Computed values

Within r²SCAN, HgZn4Te4S (I-4) is found to have a heat of formation of -0.54 eV atom⁻¹. Within GGA-PBEsol, Cd2SnTl2Te4 (C2/m, no. 12) (remark: doubtful) is found to have a ⟨ε∞⟩ of 16.33 and a long-wavelength index of refraction (isotropic average) of 4.041.